First-principles data

rupture of the Ge–N linkage of GeF3-NH2, a molecular model of the oxidised germanium nitride surface, by the F⁻ anion in aqueous medium, plus 3 explicit H2O, etchant conc. 1 M, proceeding associatively; ωB97M-V/SMD//B3LYP-D4 (remark: this method missed its lab check; no saddle was found, so a constrained structure stands in for it); relative electronic energy of TS1 (Ge–O bond forming, separated reactants = 0): -30.4 kJ mol⁻¹
HF2⁻-induced rupture of the Si–Si bond in the model silicon cluster SiF3-SiF3 in water, plus 3 explicit H2O, etchant conc. 1 M, proceeding associatively; ωB97M-V/SMD//B3LYP-D4 (remark: this method missed its lab check; no saddle was found, so a constrained structure stands in for it); relative electronic energy of TS1 (Si–F bond forming, separated reactants = 0): -82.7 kJ mol⁻¹
wet-etch step in which aqueous H2O2 breaks the Y-O bond of the Y2O3 cluster model YCl2(H2O)-OY(OH)2(H2O) while keeping its own O-O bond, 3 additional explicit water molecules, 1 M etchant, pathway in which the metal first binds the incoming group; ωB97M-V/SMD//B3LYP-D4 (remark: this method missed its lab check; includes the metal's uptake of water; the metal may hold too few waters; forms with a further bridge, which can be much lower, were left out); relative electronic energy of TS1 (Y–O bond forming, separated reactants = 0): -157.1 kJ mol⁻¹; electronic energy at the third saddle point (breaking Y···O bond, transfer of H) with the separated reactants taken as zero: -141.8 kJ mol⁻¹
Ge–Si bond cleavage in Ge(SiH3)(OH)2-SiH3 (a cluster model of SiGe) by HF2⁻ in aqueous solution, plus 6 explicit H2O, etchant conc. 1 M, proceeding associatively; ωB97M-V/SMD//B3LYP-D4 (remark: this method missed its lab check; no saddle was found, so a constrained structure stands in for it); relative electronic energy of TS1 (Ge–F bond forming, separated reactants = 0): 8.9 kJ mol⁻¹
aqueous-phase Si–H bond breaking induced by the NH2O⁻ ion in the Si native-oxide model cluster Si(OSiH3)2(SiH3)–H, plus 3 explicit H2O, etchant conc. 1 M, proceeding associatively; ωB97M-V/SMD//B3LYP-D4 (remark: this method missed its lab check; no saddle was found, so a constrained structure stands in for it); relative electronic energy of TS1 (Si–O bond forming, separated reactants = 0): -30.2 kJ mol⁻¹
the aqueous cleavage of the Si-H bond of SiH2(GeH3)-H (a cluster model of SiGe) by NH2O⁻, 3 further explicit waters, etchant at 1 mol/L, associative path; ωB97M-V/SMD//B3LYP-D4 (remark: this method missed its lab check; the vibrations don't confirm a saddle); relative electronic energy of TS1 (Si–O bond forming, separated reactants = 0): -24.2 kJ mol⁻¹
aqueous cleavage of the Si-C bond of SiF3-C≡CH (a cluster model of a low-k film, as made or after a plasma) by OH⁻, plus 3 explicit H2O, etchant conc. 1 M, proceeding associatively; ωB97M-V/SMD//B3LYP-D4 (remark: this method missed its lab check; no saddle was found, so a constrained structure stands in for it); electronic energy change from the isolated reactants to the first TS (silicon–oxygen bond formation and hydrogen transfer): -22.3 kJ mol⁻¹
aqueous HF + HCl etch step that breaks the Si-Ge bond of the SiGe model cluster Si(GeH3)(OH)2-GeH3, explicit solvation by 3 extra waters, 1 molar etchant in preassociated form, associative channel; ωB97M-V/SMD//B3LYP-D4 (remark: this method missed its lab check); electronic energy change from the isolated reactants to the first TS (silicon–fluorine bond formation and hydrogen transfer): -10.5 kJ mol⁻¹; electronic energy of formation of the first intermediate (adduct) from the isolated reactants: -58.6 kJ mol⁻¹; electronic energy of the second saddle point (2 H transferred) relative to the separated-reactant asymptote: -14.5 kJ mol⁻¹; electronic energy of the adduct intermediate IM2 with respect to the separated reactants: -25.8 kJ mol⁻¹; ΔE(TS3, Si–Ge cleavage) relative to isolated reactants: -9.2 kJ mol⁻¹
acidic hydrolysis of the Si-Si bond of SiH(SiH3)F-SiH3 (Si cluster model) by H3O⁺(aq), plus 3 explicit H2O, etchant conc. 1 M, proceeding associatively; ωB97M-V/SMD//B3LYP-D4 (remark: this method missed its lab check; no saddle was found, so a constrained structure stands in for it; probably too high, as the hydronium must stay beside the bond); relative electronic energy of TS1 (Si–O bond forming, separated reactants = 0): 14.1 kJ mol⁻¹
aqueous scission of the silicon–oxygen bond in Si(OSiH3)3-OH (a molecular model for SiO2) by H3PO4 in the presence of H3O⁺, explicit solvation by 3 extra waters, 1 molar etchant in preassociated form, associative channel; ωB97M-V/SMD//B3LYP-D4 (remark: this method missed its lab check); electronic energy change from the isolated reactants to the first TS (silicon–oxygen bond formation and hydrogen transfer): -9.7 kJ mol⁻¹; electronic energy of the adduct intermediate relative to the separated reactants: -27.7 kJ mol⁻¹; electronic energy ΔE of the second TS (rupture of the Si–O bond) measured from the separated reactants: -15.3 kJ mol⁻¹
reaction in which H2O2 in water oxidizes the indium–arsenic bond of the InAs model cluster In(OH)2(H2O)-AsH2, 4 more waters included explicitly, 1 mol dm⁻³ etchant, oxidation proceeds stepwise; ωB97M-V/SMD//B3LYP-D4 (remark: this method missed its lab check; probably too high, as this functional overestimates saddles with a long O-O bond; includes the metal's uptake of water; the metal may hold too few waters); electronic energy of the first transition state relative to the separated reactants (As-O forms, O-O breaks and 2 H transfers): 50.3 kJ/mol
hydrolysis of the Si–O bond in Si(OH)3-OSn(OH)3 (tin silicate cluster model) by water in aqueous solution, neat H₂O, associative path, 3 added explicit H₂O; ωB97M-V/SMD//B3LYP-D4 (remark: this method missed its lab check; includes the metal's uptake of water; the metal may hold too few waters; forms with a further bridge, which can be much lower, were left out); relative electronic energy of TS1 (Si–O bond forming, separated reactants = 0): -47.6 kJ mol⁻¹; electronic energy of formation of the first intermediate (adduct) from the isolated reactants: -49.1 kJ mol⁻¹; electronic energy of the hydrogen-transfer transition state (TS2) referenced to the infinitely separated reactants: -50.4 kJ mol⁻¹; electronic energy of the adduct intermediate IM2 with respect to the separated reactants: -72.5 kJ mol⁻¹; ΔE(TS3, Si–O cleavage) relative to isolated reactants: -60.0 kJ mol⁻¹